## Si vacancy near the relaxed Si0.5Ge0.5(001)/SiO2 interface, 0.8 Å into the Si0.5Ge0.5 from interface 2, at a site bonded to 1 Ge + 2 O + 1 Si
r²SCAN results
remark: one site in one model; one charge is only metastable; includes a wider rearrangement of the stack; the same calculation in HSE06 missed its lab check
+2/+1 CTL relative to the Si0.5Ge0.5 VBM: -0.41 eV
+1/0 CTL relative to the Si0.5Ge0.5 VBM: -0.34 eV